[r2SCAN] MgSn4Te5 (magnesium tin telluride) (R-3m), (11-20) face, film 4.4 angstroms in thickness: average nearest-neighbor distance ⟨dNN⟩ = 2.909 Å, distance between the top and bottom atomic planes of the slab = 2.443 Å, min. internuclear distance = 2.876 Å
[r2SCAN] YZnSbO (P4/nmm), (100) surface, 4.0 Å film: average nearest-neighbor distance ⟨dNN⟩ = 2.323 Å, distance between the top and bottom atomic planes of the slab = 3.167 Å, min. internuclear distance = 2.108 Å